Within DFT-PBEsol, TiW2MoSi8 [Cmmm] is found to have a density of states N(E) averaged over approximately EF ± 0.4 eV of 0.246 states/eV per atom, a VRH shear modulus G of 171.9 GPa, an isotropic Young's modulus in the Voigt–Reuss–Hill (VRH) scheme of 403.6 GPa, a Poisson's ratio (Hill) of 0.174, a longitudinal sound speed in the polycrystalline material of 7.577 km s⁻¹ and a polycrystalline transverse sound velocity of 4.761 km s⁻¹.
Within PET-OMat-S (machine-learned potential), La2RhTe [R-3m] is found to have a VRH shear modulus G of 22.75 GPa, an isotropic Young's modulus in the Voigt–Reuss–Hill (VRH) scheme of 59.97 GPa, a C11 of 81.45 GPa, a C12 of 33.86 GPa, a C13 of 43.76 GPa and a C33 of 91.84 GPa.
NaBO2 [I-42d] was studied in DFT-HSE06, where its calculated Eg^dir equals 8.459 eV.
Within MS-B86bl, SrNi2Al3 [P6/mmm] is found to have a density of states N(E) averaged over approximately EF ± 0.2 eV of 0.800 states/eV per atom.